DFT results

crystal & space group & case & functional & remark & result \\
\hline
rhombohedral perovskite LaAlO3 & - & silver at an interstitial site & DD-RSH-CAM & a further charge may be stable; a lower state may be missing; the guest may have taken a host atom's site; this method missed its lab check & lowest stable charge -1 e \\
hydroxylated w-ZnO(0001) with a bridging OH coverage of 5.6 nm⁻² & - & surface Zn atom (bonded to 4 O; 1.3 Å below the adsorbate-free surface's top heavy atom; Zn-O 1.95 to 2.11 Å; one of 2 alike) beside the adsorbed product of the step O-H* + O-GaMe2* → (O)2GaMe* + CH4 (earlier: GaMe3 binds at O-H and loses Me as CH4), at a coverage of 0.92/nm² & HSE06 ΔSCF on r2SCAN+rVV10 geometries & its lab check passed, but had no case like this; the slab has an unscreened polarization field; the slab's own field lowers the top's lines by roughly 0.2 eV against the substrate's; the product may have lower forms & core-level Zn 2p3/2 binding-energy shift (relative to the substrate's own line) 0.67 eV \\
Co(CO)3(NO) adsorbed on the mixed aluminum/cobalt-terminated (110) face of CoAl already covered with 3.3 C2H5 species per square nanometer & - & simulation cell of 0.91 nm² in the surface plane & rev-vdW-DF2 & - & shortest bond from adsorbate Co to surface Co 2.46 Å; shortest bond from adsorbate Co to surface Al 2.74 Å; shortest bond from adsorbate C to surface Co 1.81 Å; shortest bond from adsorbate N to surface Co 1.85 Å; shortest bond from adsorbate N to surface Al 1.85 Å; shortest bond from adsorbate O to surface Al 1.83 Å \\
HfO2/SiO2 on Si0.75Ge0.25(001) strained to Si & - & Si atom (bonded to 3 Si at 2.35 to 2.41 Å; 2.2 Å from the defect's centre; 7.3 Å into the Si0.75Ge0.25 from the Si0.75Ge0.25/SiO2 interface at the channel's lower face) at a Si vacancy (charge -1; spin moment 1 μB; 7.3 Å into the Si0.75Ge0.25 from the Si0.75Ge0.25/SiO2 interface at the channel's upper face) in a stack & PBEsol ΔSCF on HSE06 geometries & atoms' shifts narrowly missed their lab check; one small model of the interface; the alloy is an ordered stand-in; the mean of any spin-split line; includes a move of the unpaired electrons, which photoemission may not show; the frozen core made Si's shifts 12% too large in test molecules & core-level Si 2p binding-energy shift (relative to the same atom without the defect) -0.76 eV \\
Al3Sc & Pm-3m & L12 structure, in shear on (001) along [100], other stresses relaxed & RPBE & the same calculation in r2SCAN missed its lab check; in r2SCAN an instability sets in before the peak; the crystal gives way abruptly & ideal shear strength (first peak of the true stress) 9.37 GPa \\
CH3CH(CH3)NC(CH3)NC(CH3)CH3 adsorbed on Al/Cu-terminated θ-CuAl2(101) & - & - & rev-vdW-DF2 & this method missed its lab check & adsorption energy (negative if bound) -2.26 eV; formation energy (against CH4(g), NH3(g) and H2(g)) 5.63 eV \\
splitting of adsorbed C2 into 2 adsorbed carbon atoms on the (100) surface of rhodium & - & - & rev-vdW-DF2 & - & C-C distance in the transition state (breaking bond) 1.80 Å; magnitude of the transition state's imaginary frequency (rigid slab) 285 cm-1; net Bader charge on the adsorbate in the transition state -0.73 e; zero-point correction to the forward barrier -0.04 eV \\
Nb_Ti defect at a depth of 4.6 Å in Si/Ti-terminated C54-TiSi2(131) & - & indexed with a < b < c & rev-vdW-DF2 & this method missed its lab check on pure metals & substitution energy (Nb taken from solid Nb, Ti returned to solid Ti) 0.02 eV \\
SiO2 (amorphous, surface OH: 4.1 nm⁻²) & - & band of the Si-O stretch of OH bonded to Si (mixed with the Si-O stretch of O bonded to Hf and Si; one mode per cell) at the reacting site before the step O-H* + (O)2HfCl2* → (O)3HfCl* + HCl (earlier: HfCl4 binds at O-H and loses Cl as HCl, then the grafted group loses Cl as HCl to another O-H), lateral cell size 1.5 nm² & r2SCAN+rVV10 & such values missed their lab check in r2SCAN+rVV10; one small patch, and a learned potential made the glass & harmonic wavenumber 1004 cm-1; harmonic wavenumber with D in place of H 985 cm-1 \\
zinc blende ZnO with Na on 4.17% of the cation sites and Y on 4.17% of the cation sites & - & stress-free, one quasi-random Zn44Na2Y2O48 cell & LDA & not checked against measurements & lattice constant a 4.532 Å \\
MoSi2(110) surface step MoBr3(a) → MoBr2(a) + Br(a) (tetragonal phase, Mo/Si-terminated) & - & - & harmonic transition-state theory on optB88-vdW//rev-vdW-DF2 & the same calculation in rev-vdW-DF2 missed its lab check on barriers; no saddle, and the path may rise further & log10 of the forward rate constant in s⁻¹ (200 °C) 11.7; log10 of the forward rate constant in s⁻¹ (300 °C) 11.8; log10 of the forward rate constant in s⁻¹ (400 °C) 11.9; log10 of the backward rate constant in s⁻¹ (300 °C, per site at unit coverages) 12.3 \\
cubic BN & No. 216 & boron-on-nitrogen antisite defect, overall spin moment 0 μB when the defect charge is +2, 1 μB when it is +1 & HSE06 & the spin is unsure & transition level above valence band (+2/+1) 0.34 eV; transition level below conduction band (+2/+1) 5.45 eV \\
near-interface C interstitial in the nitrided SiO2/4H-SiC(11-20) stack & - & 0.1 Å into the amorphous SiO2 from interface 2, bonded to 1 H + 1 N + 1 Si at charge +2, bonded to 1 O + 2 Si at charge -2, Fermi level at the VBM of 4H-SiC, against graphite & HSE06 & one site in one model; includes a wider rearrangement of the stack; its rebonding leaves an atom further out short of a bond; not checked against measurements & formation energy (charge -1) 7.25 eV \\
As dangling bond (backed by two Ga) with added SH near the interface of Al2O3 on As-terminated GaAs(001) & - & 0.7 Å deep in GaAs, interface 1, top As-terminated GaAs(001)/Al2O3 interface & r²SCAN & one site in one model; the site was built around H, so may be tight; a lower structure may be missing; not checked against measurements & binding energy (positive if bound) relative to a free SH radical (charge +1 before and after) 1.07 eV \\
wurtzite-type Al0.67Sc0.33N(0001) capacitor with Ta-terminated TaN(111) electrodes at zero bias & - & 8 cation planes thick, ordered alloy with zigzag chains of the rarer cation, rock-salt TaN strained to fit the film, abrupt single-domain model, polarized from bottom to top, with one N vacancy in the outermost layer at the top interface, one per 55 Å², neutral cell & r2SCAN+rVV10 & not checked against measurements; the electrode is strained by up to 5.4%; an electrode reconstructed & vacancy formation energy (relative to N2 at 0 K, uncorrected) 3.69 eV; number of electrons that the defect gives the bottom electrode's own atoms (Bader) 0.02; number of electrons that the defect gives the top electrode's own atoms (Bader) 0.17 \\
Ge–H bond of GeH2(SiH3)–H, a SiGe cluster model, cleaved by HF with H3O⁺ in water & - & explicit solvation by 3 extra waters, 1 molar etchant in preassociated form, direct channel, not via an adduct & ωB97M-V/SMD//B3LYP-D4 & this method missed its lab check & Gibbs energy of the reactant complex relative to the separated reactants (25 °C) 32.2 kJ/mol; Gibbs energy of the transition state relative to the separated reactants (Ge-F forms, Ge-H breaks and 3 H transfers, 25 °C) 135.1 kJ/mol; Gibbs energy of the product complex relative to the separated reactants (25 °C) 14.0 kJ/mol \\